Calculations on IrO2 (P42/mnm, #136) (rutile structure, shear on the (010) plane in the [001] direction, remaining stresses relaxed to zero) with r2SCAN meta-GGA (remark: run without spin, though a magnetic state lies lower at the highest stress; past the peak, where the crystal may have given way) yield a strain normal to the plane (at 42.9% shear strain) of 5.5 %. With r2SCAN meta-GGA, we obtain for GaSb (F-43m) (in biaxial tension in (100), equal strains in the plane, free along its normal) a strain normal to the plane (at 12% biaxial strain) of -11.9 %, a strain normal to the plane (at 14% biaxial strain) of -14.9 %, a strain normal to the plane (at 16% biaxial strain) of -18.7 %, a strain normal to the plane (at 18% biaxial strain) of -23.0 % and a strain normal to the plane (at 20% biaxial strain) of -30.7 %. Calculations on Co (Fm-3m, #225) (shear plane (111), shear direction [1-10], remaining stresses zero) with DFT (PBEsol) yield a strain normal to the plane (at 1.4% shear strain) of 0.0 %, a strain normal to the plane (at 3.5% shear strain) of 0.1 %, a strain normal to the plane (at 7% shear strain) of 0.2 %, a strain normal to the plane (at 10.5% shear strain) of 0.3 %, a strain normal to the plane (at 12.2% shear strain) of 0.4 % and a strain normal to the plane (at 14% shear strain) of 0.4 %. With r2SCAN meta-GGA, we obtain for AlCo (Pm-3m, #221) (shear plane (110), shear direction [001], constant isotropic confining pressure 8 GPa, all other stresses relaxed, stress and strain zeroed after pressurization) (remark: run without spin, though a magnetic state lies lower at the highest stress) a strain normal to the plane (at 21% shear strain) of 4.7 %, a strain normal to the plane (at 24.5% shear strain) of 6.1 %, a strain normal to the plane (at 28% shear strain) of 7.4 %, a strain normal to the plane (at 31.5% shear strain) of 8.8 % and a strain normal to the plane (at 35% shear strain) of 10.1 %.